crystal; space group; system; functional; remark; result; measured
1T-hafnium diselenide; P-3m1; -1.6% uniaxial strain parallel to [1-100]; rVV10; -; "ΔE vs. the undeformed cell 2.200 meV/atom; applied uniaxial stress (σ > 0 for tension) -1.711 GPa"; -
CuAgHgI4 (copper silver mercury iodide); I-4; -; HISS; -; "polycrystalline longitudinal elastic wave velocity v_l 1.965 km/s; v_t (polycrystal) 1.101 km/s; θ_D^el 110.2 K"; -
Ba-Eu-Sc compound BaEu4Sc; P4/mmm; -; PET-OMat-S (machine-learned potential); -; mean atomic volume 42.2 Å³/atom; -
Ti-Nb-Al compound TiNbAl2; Fm-3m; -; LDA; doubtful; near-Fermi-level density of states (DOS, window half-width ≈ 0.2 eV) 0.996 states/eV per atom; -
Sm-Ir-Pt compound SmIrPt; Imma; -; r2SCAN; -; net spin moment 1.84 Bohr magnetons per atom; -
CsAcTe2 (cesium actinium telluride); P6_3/mmc; -; MVS; -; electron effective mass m* 0.52 m_e; -
Ta-Au compound TaAu4; I4/m; -; PBEsol; -; incompressibility 198 GPa; -
Au-In compound Au6In; P4/mmm; -; PBEsol; -; "second-order elastic constant C33 151.2 GPa; second-order elastic constant C44 27.64 GPa; isotropic Poisson ratio (VRH) 0.413; polycrystalline longitudinal elastic wave velocity v_l 3.215 km/s; v_t (polycrystal) 1.240 km/s; θ_D^el 157.3 K"; -
CuYGe (copper yttrium germanide); P6_3mc; -; r2SCAN; doubtful; incompressibility 96 GPa; -
Hf2NbTe6; P-31m; -; rVV10; -; incompressibility 32 GPa; -
Na3MnH6 (sodium manganese hydride); R-3; (11-20) biaxial strain, ε = -3.6%; AM05; -; maximum site-projected spin moment 2.110 μB; -
Cd2GeS4; I-4; in the unit cell of Cd2GeSe4; RS-DDH; -; computed energy band gap 2.72 eV; -
KCuCl2 (potassium copper chloride); I-42d; +1.5% biaxial (001) strain at constant perpendicular cell length; r2SCAN; -; ε(0) 10.9; -
Nb2AuC (niobium gold carbide); R-3m; -; r2SCAN; -; "basal-plane ρλ 9.441 10⁻¹⁶ Ω m²; product of resistivity and electron mean free path along the c direction 17.73 10⁻¹⁶ Ω m²"; -
phase III potassium nitrate; -; (10-10) biaxial strain, ε = -0.5%; r2SCAN; -; electron effective mass m* 2.79 m_e; -
barium monoxide; F-43m; -; r2SCAN; -; computed energy band gap 2.67 eV; BaO (Fm-3m): band gap = 3.8 eV
Sr2CdAsSb; Cmc21; -; DD-r2SCANH; -; computed E_g^dir 1.171 eV; -
CoNi3Si8 (cobalt nickel silicide); Pm-3m; -1.5% uniaxial strain parallel to [110]; SCAN; -; near-Fermi-level density of states (DOS, window half-width ≈ 0.4 eV) 0.149 states/eV per atom; -
Zn2Si2PAs3; C2; (001) biaxial strain, ε = +3%; PBEsol; doubtful; ε(0) 14.8; -
ordered Ta0.5Nb1.5Mn; Fmm2; -; MACE-MPA-0 (machine-learned potential); -; "v_t (polycrystal) 2.181 km/s; θ_D^el 289.9 K"; -
ordered Sc0.75Al0.25N; I4/mmm; (001) biaxial strain, ε = -0.5%; HSE06; -; ε_⊥ (normal to the (001) plane) 0.318 %; -
Ti3ZnAl3Si2; P-62m; -; PET-OMat-S (machine-learned potential); -; lowest zone-center optical phonon frequency (negative if imaginary) 107.5 1/cm; -
YTi2Ge2 (yttrium titanium germanide); I4/mmm; -; r2SCAN; -; "near-Fermi-level density of states (DOS, window half-width ≈ 0.2 eV) 0.853 states/eV per atom; Drude plasma energy ħω_p averaged over directions 3.724 eV; Drude plasma frequency for light polarized in the basal plane 3.426 eV; bulk resistivity × MFP, directional mean 13.62 10⁻¹⁶ Ω m²; basal-plane ρλ 14.10 10⁻¹⁶ Ω m²; product of resistivity and electron mean free path along the c direction 12.76 10⁻¹⁶ Ω m²"; -
Ba-Ni compound BaNi; P6_3/mmc; -; PBEsol; without LO-TO splitting; highest Γ-point phonon frequency 271 1/cm; -